Simulation summary

cobalt distannide (space group I4/mcm), dilute limit of Zr doping
functional: r2SCAN
remark: it replaces Sn; with a chemical potential of 0.0 eV for the replaced atom
solution energy relative to the elemental solute: -1.20 eV

aluminium arsenide, Te-on-As substitution
functional: HSE06
total magnetization for charge state q = +1: 0 Bohr magnetons

rutile tin(IV) oxide, complex formed by a Ga-on-Sn substitution and H in an interstitial position
functional: HSE06
binding energy E_b for Ga_Sn⁰ + H_i⁺¹ → (Ga_Sn-H_i)⁺¹ (positive = bound): 0.38 eV
binding energy E_b for Ga_Sn⁻¹ + H_i⁺¹ → (Ga_Sn-H_i)⁰ (positive = bound): 0.80 eV

actinium(III) chloride (space group P63/m), Cu in an interstitial position
functional: r2SCAN+rVV10 with HSE06 band edges
remark: further charges may be stable
transition level ε(+2/+1) measured from the VBM: 1.22 eV
transition level ε(+2/+1) measured down from the CBM: 5.15 eV
transition level ε(+1/-1) measured from the VBM: 5.46 eV
transition level ε(+1/-1) measured down from the CBM: 0.91 eV

Na3GaF6 (space group P21/c), (10-1) surface, ending in F over F, F and Na, from the bulk band edges
functional: r2SCAN
CBM depth below vacuum: 2.1 eV

Zr-Al compound Zr5Al3 (space group P63/mcm), (0001) face, terminated by a half-occupied layer of Zr, with Zr3Al3 beneath
functional: r2SCAN
surface energy: 1.7 J/m^2

α-quartz silicon(IV) oxide (space group P3221), As-on-Si substitution
functional: HSE06
PL band width W(300 K) for hole capture by the 0 state: 1.06 eV

scandium aluminum telluride (ScAlTe3) (space group Ama2), (0 1 0) face, Te-terminated, with Te and Al beneath, from the bulk band edges
functional: r2SCAN+rVV10
E_vac − E_VBM: 5.4 eV

ordered ZrSe1.5S1.5 (space group Pm)
functional: r2SCAN+rVV10
E_exfol: 18.8 meV/Å^2
E_exfol/atom: 47 meV per atom
E_exf (lower-energy stacking): 19.2 meV/Å^2
vacuum potential jump across the isolated layer: 0.13 eV
layer thickness between outermost atomic planes: 6.24 angstrom

TaCsB2O6 (space group Pmn21), F-on-O substitution, Wyckoff position 2a at (0, 0.04, 0.38), chemical potentials most favourable to the defect
functional: r2SCAN with HSE06 band edges
remark: further charges may be stable
defect formation energy at mid-gap: -1.48 eV

Y2SnSe4 (space group C2/m), (100) surface, ending in half a plane of Sn over Se, from the bulk band edges
functional: r2SCAN+rVV10
E_vac − E_VBM: 4.6 eV

AlAs0.255Sb0.745 (space group F-43m), random substitutional alloy
functional: HSE06
L-point conduction-band edge relative to the valence-band top: 2.02 eV

aluminum orthotantalate (space group C2/m), Si-on-Al substitution
functional: r2SCAN with HSE06 band edges
remark: further charges may be stable
unpaired-spin count for q = +1: 0.00
unpaired-spin count for q = 0: 1

rock-salt SrS (space group Fm-3m), (210) surface, ending in half a plane of SrS over SrS, from the bulk band edges
functional: HSE06
CBM depth below vacuum: 1.8 eV

HoB2 (space group P6/mmm), (10-11) surface, ending in B over Ho
functional: r2SCAN
mean in-plane tensile surface stress: 2.6 N/m

titanium(IV) oxide, diffusion of interstitial As, anatase, q = +5
functional: HSE06
remark: this method missed its lab check
activation energy for 3D migration: 1.88 eV